hydrogen-terminated silicon (100)-(2×1) with one hydrogen atom at each end of every dimer, band of the antisymmetric C-H stretch of CH3 bonded to Al (4 modes per cell) at the reacting site after the step Si-H* + AlMe3 → Si-AlMe2* + CH4, simulation cell of 1.2 nm²
functional: GGA-PBEsol
remark: not checked against measurements; the product may have lower forms; rough, from few k-points
IR band intensity per simulation cell (sum over both field directions parallel to the surface): 22 km/mol